DFT results

rhombohedral ScBi3S6 in R-3, #148 by HSE06 => theoretical smallest valence-to-conduction band separation at the same k-point 2.36 eV, theoretical E_gap with SO coupling 1.78 eV